Calculated properties

compound & space group & case & method & remark & result \\
\hline
amorphous In-Ga-Zn oxide (In:Ga:Zn = 2:1:2) & - & Zn atom (bonded to 3 O; to 4 O without the defect; 1.76 Å from the defect) at an O vacancy (charge 0; the missing O was bonded to 3 In and 1 Zn; nearest metals In at 1.7 Å, Zn at 1.8 Å, In at 2.1 Å, In at 2.6 Å and Zn at 3.5 Å) & r2SCAN & not checked against measurements; a learned potential made the glass; with the core hole its sign may differ & initial-state ΔBE(Zn 1s) vs. the Zn mean in the defect-free film 0.97 eV; initial-state contribution to the Zn 1s binding energy shift, referenced to the same atom with no defect present 0.80 eV \\
amorphous In-Ga oxide (In:Ga = 2:1) & - & O atom (neighbours Ga at 2.03 Å (which has 5 O), In at 2.08 Å (4 O), In at 2.14 Å (6 O); 2.39 Å from the defect) at an O vacancy (charge +2; the missing O was bonded to 4 In; nearest metals In at 2.2 Å, In at 2.4 Å, In at 2.6 Å, In at 2.7 Å and In at 3.5 Å) & HSE06 ΔSCF on r²SCAN geometries & not checked against measurements; a learned potential made the glass; without the cell's charged background, about 0.2 eV higher per unit of positive charge & O 1s core-level binding energy shift relative to the O average in the defect-free film -0.16 eV \\
P-4m2 Si₃Ge with 7.5×10²⁰ Mg atoms/cm³ occupying 6.25% of the Ge positions & - & ordered alloy, periodic array of neutral dopants, at the undoped r2SCAN lattice, no spin-orbit coupling & r2SCAN & not checked against measurements; its carriers are neither clearly free nor bound; the valence band edge is ill-defined & dopant-induced energy shift of the lowest-lying state split from the valence-band edge -0.577 eV; share of the valence-band-edge spectral weight in the lowest split level 24 %; doping-induced shift of the second-lowest sublevel of the split valence band edge 0.283 eV; spectral weight of the second-lowest sublevel of the split valence band edge 74 % \\
hydrogen interstitial in melt-quenched amorphous InGaZnO₄ (270 K/ps) & - & - & HSE06 (relaxed in HSE06) & a learned potential made the glass; not checked against measurements; the RPA puts such levels lower in energy; some of its traps are shallow in r2SCAN, and may ionise in a larger cell & spread (1σ) of the +1/-1 defect transition level over sites 0.25 eV \\
monoclinic HfO2 & P21/c & F on O's site next to Lu on Hf's site, on the O site with 3 Hf neighbours at a mean 2.08 Å, net spin 0 μB at charge 0 and 1 μB at charge -1 & DD-r²SCAN & depends on the cell's size; from an extrapolated curve; such values missed their lab check & Franck–Condon relaxation energy in charge state -1 after a vertical transition from charge state 0 0.90 eV; electron–phonon coupling strength (Huang–Rhys factor) in charge state -1, from the geometry of charge state 0 23 \\
transition state for conversion of Mo(CH₃O)Cl₃ and CH₃OH into Mo(CH₃O)₂Cl₂ and HCl by homogeneous vapor-phase protonolysis & - & triplet path & ωB97X-D3(BJ) & - & Mo-Cl distance (breaking bond) 2.61 Å; Mayer bond order of the breaking Mo–Cl bond 0.50; H-O distance (breaking bond) 1.36 Å; Mayer bond order of the breaking H–O bond 0.24; bond-forming Mo···O distance 1.94 Å; BO_Mayer(Mo–O) of the forming bond 0.70 \\
amorphous InGaO_x (In/Ga = 1/2) & - & Ga atom (bonded to 4 O at 1.77 to 1.89 Å), defect-free, quenched sample 5 & HSE06 on r²SCAN geometries & such values missed their lab check; a learned potential made the glass; the sign means little, as η is near 1 & C_Q (e²qQ/h) of ⁷¹Ga -22.8 MHz \\
O vacancy with 2 neighboring O replaced by 2 N, near the a-SiO₂/a-InGaZnO₄ interface & - & 1.3 Å into the amorphous InGaZnO4 from interface 1 & TASK & one site in one model; shallow levels aren't counted; the defect moves or rebonds away from this site; includes a wider rearrangement of the stack; a more oxidized form may be more stable & stable charge state q at EF = EV (amorphous InGaZnO₄) 6 e \\